formula  space group  functional  formation energy [eV atom⁻¹]
TlAu2Sb  Pm  r²SCAN  -0.02
Pt5Ag  P4/mmm  OFR2  0.00
cubic GaOsNbBe  F4̄3m, cubic  PBEsol  -0.16
monoclinic Ba₆STeSe₄  C2/m, monoclinic  PET-MAD-S 1.6 (machine-learned potential)  -2.37